At the r2SCAN+rVV10 level, La6BiTe5 (space group C2/m) shows a bulk modulus K of 59 GPa.

At the r2SCAN+rVV10 level, Ba8Rh3Pd (space group R-3m) shows a bulk modulus K of 13 GPa.

At the DFT-r2SCAN level, Zn4MnSe5 (space group R3m) shows a bulk modulus K of 62 GPa.

At the DFT-r2SCAN level, WFeCo2 (space group P4/mmm) shows a bulk modulus K of 263 GPa.

According to DFT-r2SCAN, Zr2CSb (space group P6_3/mmc) has a bulk modulus K of 143 GPa.

At the DFT-r2SCAN level, Gd2Ti4O11 (space group C2/c) shows a bulk modulus K of 154 GPa.

According to DFT-r2SCAN, Ca2PdZn3Ga4 (space group P-4m2) has a bulk modulus K of 70 GPa.

According to DFT-r2SCAN, Ca2RhZn3 (space group R-3m) has a bulk modulus K of 74 GPa.